Computed values

[r2SCAN] Ba6Mg7F26 [Immm]: centre of the most intense infrared absorption band = 451 cm⁻¹, integrated intensity of the strongest infrared absorption band = 847 km/mol, summed IR intensity ΣI_IR = 9700 km/mol, max. polar LO freq. = 583 cm⁻¹
[r2SCAN] vaterite-type yttrium borate [C2/c]: centre of the most intense infrared absorption band = 1008 cm⁻¹, integrated intensity of the strongest infrared absorption band = 1233 km/mol, summed IR intensity ΣI_IR = 4721 km/mol, max. polar LO freq. = 1199 cm⁻¹
[r²SCAN+rVV10 and r²SCAN] hexagonal mercuric oxide: centre of the most intense infrared absorption band = 565 cm⁻¹, integrated intensity of the strongest infrared absorption band = 374 km/mol, summed IR intensity ΣI_IR = 824 km/mol, max. polar LO freq. = 641 cm⁻¹
[r²SCAN+rVV10 and r²SCAN] HgCd3Se4 [Pmn21]: centre of the most intense infrared absorption band = 156 cm⁻¹, integrated intensity of the strongest infrared absorption band = 412 km/mol, summed IR intensity ΣI_IR = 1325 km/mol, max. polar LO freq. = 201 cm⁻¹
[r2SCAN] CaY2SnO6 [R3]: centre of the most intense infrared absorption band = 424 cm⁻¹, integrated intensity of the strongest infrared absorption band = 1642 km/mol, summed IR intensity ΣI_IR = 7900 km/mol, max. polar LO freq. = 642 cm⁻¹
[r2SCAN] beryllium diphosphide (BeP2) [P41212]: centre of the most intense infrared absorption band = 559 cm⁻¹, integrated intensity of the strongest infrared absorption band = 94.1 km/mol, summed IR intensity ΣI_IR = 272 km/mol, max. polar LO freq. = 628 cm⁻¹
[r2SCAN] BiSc(BO3)2 [R-3]: centre of the most intense infrared absorption band = 1206 cm⁻¹, integrated intensity of the strongest infrared absorption band = 6593 km/mol, summed IR intensity ΣI_IR = 11805 km/mol, max. polar LO freq. = 1354 cm⁻¹
[r²SCAN+U and HSE06] SrMoF5 [C2/c]: centre of the most intense infrared absorption band = 493 cm⁻¹, integrated intensity of the strongest infrared absorption band = 671 km/mol, summed IR intensity ΣI_IR = 1966 km/mol, max. polar LO freq. = 615 cm⁻¹
[r2SCAN] lithium orthotellurate (Li6TeO6) [R-3]: centre of the most intense infrared absorption band = 479 cm⁻¹, integrated intensity of the strongest infrared absorption band = 1751 km/mol, summed IR intensity ΣI_IR = 7043 km/mol, max. polar LO freq. = 768 cm⁻¹
[r²SCAN+rVV10 and r²SCAN] HfSn2F8 [C2/m]: centre of the most intense infrared absorption band = 418 cm⁻¹, integrated intensity of the strongest infrared absorption band = 969 km/mol, summed IR intensity ΣI_IR = 4481 km/mol, max. polar LO freq. = 572 cm⁻¹
[r2SCAN] BaHo2ZnO5 [Pnma]: centre of the most intense infrared absorption band = 296 cm⁻¹, integrated intensity of the strongest infrared absorption band = 1241 km/mol, summed IR intensity ΣI_IR = 6561 km/mol, max. polar LO freq. = 608 cm⁻¹
[r2SCAN] Ba3ZnON2 [P4/mmm]: centre of the most intense infrared absorption band = 650 cm⁻¹, integrated intensity of the strongest infrared absorption band = 1730 km/mol, summed IR intensity ΣI_IR = 6595 km/mol, max. polar LO freq. = 719 cm⁻¹
[r2SCAN] Sm2ReO5 [P4/n]: centre of the most intense infrared absorption band = 582 cm⁻¹, integrated intensity of the strongest infrared absorption band = 1478 km/mol, summed IR intensity ΣI_IR = 7147 km/mol, max. polar LO freq. = 776 cm⁻¹
[r²SCAN+U and HSE06] Ba2CoSi2O7 [P-421m]: centre of the most intense infrared absorption band = 878 cm⁻¹, integrated intensity of the strongest infrared absorption band = 1655 km/mol, summed IR intensity ΣI_IR = 7500 km/mol, max. polar LO freq. = 1050 cm⁻¹
[PBEsol+U] Cs2Pd3USe6 [Fmmm]: centre of the most intense infrared absorption band = 163 cm⁻¹, integrated intensity of the strongest infrared absorption band = 153 km/mol, summed IR intensity ΣI_IR = 730 km/mol, max. polar LO freq. = 257 cm⁻¹
[r2SCAN] Zr3TiO8 [I-42m]: centre of the most intense infrared absorption band = 522 cm⁻¹, integrated intensity of the strongest infrared absorption band = 5728 km/mol, summed IR intensity ΣI_IR = 16266 km/mol, max. polar LO freq. = 799 cm⁻¹